First-principles data

Task: estimate the r2SCAN result for the Sr-Co-Ga compound SrCo4Ga8 [I4/mmm, No. 139].
Answer: m(Co) 1.46 μB

Q: What does r2SCAN give for the Ti-Pd-In compound TiPd3In [C2/m, No. 12]?
A: The real permittivity ε′ at 633 nm is -0.27 and the ε2 at 633 nm is 26.